According to PBE, Ba2SrTi3O9 in Amm2, no. 38 (remark: doubtful) has a direction-averaged hole mass mh (harmonic mean) of 1.179 m_e.

According to TPSS, Ba2BiNbO6 in I4/m, no. 87 has a direction-averaged hole mass mh (harmonic mean) of 0.396 m_e.

At the GLLB-SC level, ZrTi3O8 in P-4m2, no. 115 (at 16 GPa) (remark: doubtful) shows a direction-averaged hole mass mh (harmonic mean) of 1.981 m_e.

According to PBEsol, Na5Sr2As3 in I4/mmm (remark: doubtful: the gap is so narrow that the bands may be inverted) has a direction-averaged hole mass mh (harmonic mean) of 0.725 m_e.